Simulation summary

elemental silicon in Fd-3m, compression ∥ [100], all other σ_ij = 0 by DFT-r2SCAN → compressive load per unit instantaneous area at 0.8% axial shortening 1.07 GPa, compressive load per unit instantaneous area at 2% axial shortening 2.65 GPa, compressive load per unit instantaneous area at 4% axial shortening 5.14 GPa, compressive load per unit instantaneous area at 6% axial shortening 7.40 GPa, compressive load per unit instantaneous area at 8% axial shortening 9.29 GPa, compressive load per unit instantaneous area at 10% axial shortening 10.8 GPa
lone lithium adatom on suspended monolayer 1H-WS2 with one W and three of its coordinating S atoms missing, cut from the upper surface, at the site where it settles coming from above by r²SCAN+rVV10 → q_Bader(Li) 0.91 e, atomic moment of lithium by Hirshfeld analysis 0.02 μB, spin moment of the whole cell (N↑ − N↓) 1 μB, shortest Li-S distance 2.46 Å, shortest Li-W distance 2.94 Å
the gas-phase reaction Rh(iPr-amd)(chd) → Rh(iPr-amd) + chd, chd: 1,3-cyclohexadiene, iPr-amd: N,N'-diisopropylacetamidinato by PBE0-D3(BJ) (remark: not checked against measurements; a ground state's spin is unsure) → reaction enthalpy for bond cleavage at 298 K 315.8 kJ/mol, reaction entropy ΔS_r (298 K, 1 bar) 200 J/(mol K)
*SiCl3CH3 decomposition to *CH3 + *SiCl3 over the Si-terminated (021) facet of ZrSi2 (lattice constants c < a < b) by RPBE//rev-vdW-DF2 (remark: the reactant is unbound in this method, so this means little) → activation energy from the adsorbed reactant 2.21 eV